Simulation summary

Q: What does WC give for Na2LiLu3S6 (C2/m, #12) (remark: doubtful: it includes the strain energy of another functional's geometry)?
A: The E_f is -1.87 eV atom⁻¹.

Task: estimate the r2SCAN+D4 result for BeCN2 (I-42d, #122).
Answer: E_f -0.60 eV atom⁻¹

Q: What does MACE-MPA-0 (machine-learned potential) give for LaYPdZn (Amm2, #38)?
A: The E_f is -0.58 eV atom⁻¹.

Task: estimate the DFT-PBEsol result for Sr5S4Se (C2/m).
Answer: E_f -2.18 eV atom⁻¹

Task: estimate the DFT-PBEsol result for CsRb2LaI6 (R3).
Answer: E_f -1.69 eV atom⁻¹

Q: What does DFT-HSE06 give for LaAg2Al3 (P6/mmm) (remark: doubtful: it includes the strain energy of another functional's geometry)?
A: The E_f is -0.44 eV atom⁻¹.

Task: estimate the DFT-PBEsol result for MgCd4SeTe4 (Imm2, #44).
Answer: E_f -0.52 eV atom⁻¹

Task: estimate the DFT-r2SCAN result for TlCu3SeS (C2/m, #12).
Answer: E_f -0.27 eV atom⁻¹